DFT results

| compound | space group | case | method | remark | result |
|---|---|---|---|---|---|
| YSc3In4O12 | R3 | - | SevenNet-0 (machine-learned potential) | - | polycrystalline shear modulus in the Voigt-Reuss-Hill approximation 57.42 GPa; Hill-averaged Young's modulus 153.1 GPa; ω_max(Γ) of the simulation cell 596.9 cm^-1; enthalpy of mixing ΔH_mix from the R3c end members ScInO3 and YInO3 7.200 meV/atom |
| Cd3F2Br2Cl2 | Fmmm | - | HSE06@PBE | - | theoretical electronic band gap 3.31 eV |
| Ni3Pt5GeSi7 | Pm | - | DFT (PBEsol) | doubtful: it includes the strain energy of another functional's geometry | enthalpy of mixing ΔH_mix from the Pm end members Ni8GeSi7 and Pt8GeSi7 1.411 meV/atom |
| LaSi2TaO8 | I-4m2 | (100)-oriented surface, 10.3 Å film | DFT (PBEsol) | - | electron affinity 3.97 eV |
| BiP | R3m | (11-20) surface, 12.2 Å film | HSE06 hybrid DFT | - | electron affinity 4.32 eV |
| Cs2PbCl6 | I4/mmm | - | DFT (PBEsol) | - | lattice constant a 7.356 Å; cell parameter along the c axis 10.40 Å; density 4.048 g/cm³; average nearest-neighbour interatomic distance 2.790 Å; mean bond length at the Pb site for 6-fold coordination 2.537 Å |
| InSbSTe2 | - | freestanding sheet | r2SCAN+D4 | doubtful | electron affinity 5.16 eV |
| B2 RuAl | Pm-3m | neutral Ru vacancy, 32-atom cell | r2SCAN meta-GGA | - | average outward displacement of the defect's nearest neighbors 0.020 Å; max. displacement of host atoms 0.022 Å |
| L12 LaSn3 | Pm-3m | neutral Sn vacancy (V_Sn), 32-atom cell, La-rich | DFT (PBE) | doubtful: it includes the strain energy of another functional's geometry | ΔE_f -0.40 eV |
| Ti4AlGeC2 | P-6m2 | Si-on-Ge substitution (Si_Ge), 1 in 4 | PET-OMAD-S (machine-learned potential) | - | ΔE_sub 0.12 eV |
| ScInAlN3 | P3m1 | neutral Al vacancy (V_Al), 24-atom cell | DFT-LDA | doubtful: the moment doesn't fit the electron count, so bands are partly filled on this k-mesh | theoretical widest gap in the density of states around E_F 1.503 eV; theoretical gap between the highest occupied and lowest unoccupied levels 0.000 eV |
| rock-salt InN | Fm-3m | neutral interstitial C (C_i), 32-atom cell, In-rich | DFT (PBE) | doubtful: it includes the strain energy of another functional's geometry | ΔE_f 4.66 eV |
| Li3Ga2 | R-3m | - | DFT (PBEsol) | - | density 3.636 g/cm³ |
| Sc3AlN4 | R-3m | (11-20) surface, 6.2 Å film | r2SCAN meta-GGA | - | E_surf 2.63 J/m² |
| Hf2ZrCN | R3m | - | SevenNet-0 (machine-learned potential) | - | bulk elastic modulus 179 GPa |
| TaNb3N4 | Pmm2 | neutral N vacancy (V_N) (next to 5 Nb and 1 Ta), 32-atom cell, from the pure elements | DFT (PBEsol) | - | ΔE_f 4.85 eV |